Simulation summary

Task: estimate the r2SCAN result for an extra O atom in amorphous Ti47N33O20 (in one cell, at the most stable site, with nearby atoms Ti 1.94, Ti 1.99, Ti 2.12 Å away, without zero-point energy) (remark: not checked against measurements; the glass itself settled at a site, which makes this unsure; a cell of the glass isn't fully settled; a most stable site has a host atom moved to another place, and a lower one may have been missed; a learned potential made the glass).
Answer: solution energy at the most stable site (per atom, from triplet O2 gas) -4.65 eV